Ta5W3 [P4/mmm, tetragonal], (104)-oriented surface by r²SCAN+rVV10 => surface energy per unit area 3.26 J/m²
LaNbSi [P4/nmm], (001) surface by r2SCAN meta-GGA => surface energy per unit area 0.45 J/m²
FeCo5 [Cmmm, orthorhombic], (151)-oriented surface by r2SCAN meta-GGA => surface energy per unit area 2.67 J/m²
Sc2NbCrC3 [Cmcm], (001) surface, no spin by r2SCAN meta-GGA => surface energy per unit area 1.65 J/m²
NbPtGe [Pnma, orthorhombic], (210)-oriented surface by r2SCAN meta-GGA => surface energy per unit area 1.46 J/m²
VCr2C [Cmcm, orthorhombic], (112)-oriented surface, no spin by r2SCAN meta-GGA => surface energy per unit area 3.32 J/m²
double perovskite La2NiPtO6, (010)-oriented surface by r2SCAN meta-GGA => surface energy per unit area 1.51 J/m²
Cu2ZnGeTe2S2 [C2, monoclinic], (10-1)-oriented surface by r2SCAN meta-GGA => surface energy per unit area 0.42 J/m²
bismuth iridate pyrochlore, (100)-oriented surface by r²SCAN+rVV10 => surface energy per unit area 1.59 J/m²
Li3Ba2MgSb4 [P-4m2, tetragonal], (100)-oriented surface by r2SCAN meta-GGA => surface energy per unit area 0.65 J/m²
TiOsGe [Ima2], (121) surface by r2SCAN meta-GGA => surface energy per unit area 2.12 J/m²
Pb15Zr16VO48 [P1, triclinic], (010)-oriented surface by r2SCAN meta-GGA (remark: perhaps lowered by a distortion) => surface energy per unit area 0.97 J/m²
Hf3Si [P42/n, tetragonal], (211)-oriented surface by r²SCAN+rVV10 => surface energy per unit area 2.42 J/m²
Nb2Ni3Si Laves phase, (11-22)-oriented surface by r2SCAN meta-GGA => surface energy per unit area 2.57 J/m²
Fe10AlB3 [Fm-3m, cubic], (111)-oriented surface by r2SCAN meta-GGA => surface energy per unit area 2.35 J/m²
Hf4VN4 [I4/m, tetragonal], (001)-oriented surface by r2SCAN meta-GGA => surface energy per unit area 1.68 J/m²
MgHgZn2S4 [I-42m, tetragonal], (102)-oriented surface by r2SCAN meta-GGA => surface energy per unit area 0.48 J/m²
Ba6Ni5O15 [R32, rhombohedral], (11-20)-oriented surface by r2SCAN meta-GGA => surface energy per unit area 0.73 J/m²
Ag3SbO4 [P-43n, cubic], (310)-oriented surface by r2SCAN meta-GGA => surface energy per unit area 0.50 J/m²
VTe2I2 [C2/m], (11-2) surface by r²SCAN+D4 => surface energy per unit area 0.13 J/m²
CuMg9O10 [C2/m], (113) surface by r²SCAN+U+rVV10 => surface energy per unit area 1.17 J/m²
Ca4CeN4 [C2/m], (201) surface by r2SCAN meta-GGA => surface energy per unit area 0.76 J/m²
Li4TaO5 [I4/m, tetragonal], (110)-oriented surface by r2SCAN meta-GGA => surface energy per unit area 0.45 J/m²
Ta3Ga2N [P4132, cubic], (221)-oriented surface by r²SCAN+rVV10 => surface energy per unit area 2.28 J/m²